Calculated properties

Fe6 Ge1 Si1 (P4/mmm) by OFR2 → net magnetization 1.29 Bohr magnetons per atom
Ge5 S1 Se4 (C2/m) by r2SCAN+rVV10 → net magnetization 0.00 Bohr magnetons per atom
Cu2AlBSe4 (I-4) by r²SCAN → net magnetization 0.00 Bohr magnetons per atom
Mn1 Ni8 Sc3 (R3m) by r²SCAN → net magnetization 0.45 Bohr magnetons per atom